Computed values

Task: estimate the QSGW result for Rb2PdH6 (Fm-3m) (+1% biaxial strain in the (001) plane).
Answer: theoretical smallest direct gap 6.559 eV

Task: estimate the r2SCAN result for the barium tungsten oxide Ba3WO6 (Fm-3m) (pressure: 5 GPa).
Answer: average electron effective mass 0.68 mₑ